DFT results

Within DD-r2SCAN, Si on As's site next to a vacancy of As in zinc-blende GaAs (F-43m) (in its lowest form at each charge) is found to have a relaxation volume (charge 0) of -9.4 Å³, a slope of the formation energy with tensile biaxial strain in the (001) plane (charge 0, minimum over orientations) of 17 meV/%, a slope of the formation energy with tensile biaxial strain in the (001) plane (charge 0, maximum over orientations) of 96 meV/%, a slope of the formation energy with tensile strain under uniaxial stress along [110] (charge 0, minimum over orientations) of -9 meV/% and a slope of the formation energy with tensile strain under uniaxial stress along [110] (charge 0, maximum over orientations) of 103 meV/%.
A Ga atom (bonded to 5 O; 2.54 Å from the defect) at an O vacancy (charge +2; the missing O was bonded to 2 In and 1 Ga; nearest metals Ga at 2.2 Å, In at 2.5 Å, Ga at 2.5 Å, In at 2.9 Å and In at 3.5 Å) in a-InGaO (In:Ga = 1:2) was studied in r2SCAN (remark: such values missed their lab check; a learned potential made the glass), where its quadrupole coupling C_Q of ⁷¹Ga equals -20.8 MHz and its field-gradient asymmetry η equals 0.81.